DFT-r2SCAN run on LuZnAl (R-3m) finished: enthalpy of formation = -0.46 eV per atom
DFT-r2SCAN run on TlICl4 (Cccm) finished: enthalpy of formation = -0.63 eV per atom
an independent-particle absorption spectrum (r2SCAN+D4, shifted to HSE06's gap) run on Au4BrCl3 (Pmm2), gap: HSE06, wavelength: 589, thickness: 500 finished: computed absorption onset relative to the band gap = 0.45 eV, spread of the absorption onset energy E_onset between polarisations = 0.52 eV, optical absorption coefficient α at 589 nm = 0.00 per μm, photovoltaic efficiency limit for an absorber thickness of 500 nm = 2.6 %, refractive index at 589 nm = 2.38, birefringence value (Δn) at λ = 589 nm = 0.220
HSEsol run on CdZnTe2 (P-4m2) finished: mean atomic volume = 30.9 Å^3/atom
r2SCAN+U run on CsCrMo2O8 (P-3m1) finished: D_calc = 3.74 g cm⁻³, formation energy with respect to competing phases = -23 meV atom⁻¹
DFT-r2SCAN run on YRu2B2 (I4/mmm) finished: enthalpy of formation = -0.55 eV per atom
DFT-r2SCAN run on Ba3Nb2O8 (C2/m) finished: computed bandgap = 2.87 eV
the learned potential PET-OMATPES, at its own relaxed structure and not DFT's run on LiV2Te2I (Ama2) finished: volume after relaxation with a machine learning potential = 24.64 Å^3/atom, MLIP formation energy (MLIP-relaxed structures) = -0.732 eV per atom, ΔE_MLIP vs. competing phases (all phases MLIP-relaxed) = 121 meV atom⁻¹